Computed values

Bi2NiMn6 (space group No. 189) / optB88-vdW / density of states within about 0.2 eV of the Fermi energy: 0.518 states/eV per atom / largest atomic spin magnetic moment: 3.862 μB
InSbF6 (space group C2/m), +3% uniaxial strain along [100], other dimensions held / DFT (PBEsol) (remark: doubtful) / harmonic average of the effective mass of holes over crystal directions: 1.127 m0
C8H18N2Te4 (space group No. 12), 2 GPa / revTPSS / harmonic average of the effective mass of holes over crystal directions: 2.109 m0
CrTa2 (space group No. 139), uniaxial [110] strain of +1%, laterally clamped / HSEsol+SOC / density of states within about 0.2 eV of the Fermi energy: 0.734 states/eV per atom / mean magnitude of the group velocity on the Fermi surface: 4.771 10⁵ m/s / strain energy: 1.227 meV/atom / uniaxial stress (tension positive): 2.549 GPa
cyclohexasulfur (S), (11-20) in-plane biaxial strain of -0.75% / HSE06+D3 / calculated lowest direct band-gap energy E_dir: 3.480 eV / median optical transition energy: 8.574 eV
Ta2Nb3Au (space group Cmmm) / HSE06 hybrid DFT / formation energy: 0.0 eV/atom
C3H20N4O10 (space group Fmm2), at 2 GPa / r2SCAN+D3(BJ)-ATM / electron band mass: 0.63 m0
Ba2TiSnO6 (space group P4/mmm), on the lattice of Ba2ZrSnO6 / DFT (PBEsol) / average nearest-neighbor distance ⟨d_NN⟩: 2.210 Å / average of the 6 shortest interatomic distances from the Ti site: 2.047 Å
Mg3Cd2ZnTe6 (space group P3m1) / M06-SX / calculated band gap: 2.1 eV
InHf4C2Sb (space group No. 187), 2.5 GPa / DFT (PBEsol) (remark: doubtful: the average over energy may be far from the value at the Fermi level itself, and can even change the other way) / density of states within about 0.2 eV of the Fermi energy: 0.322 states/eV per atom
K2HfCu2S4 (space group C2/m) / PET-OMat-S (machine-learned potential) / bulk modulus B_0: 44 GPa
InSc2Y2N5 (space group No. 12) / DFT (PBEsol) / formation energy: -1.5 eV/atom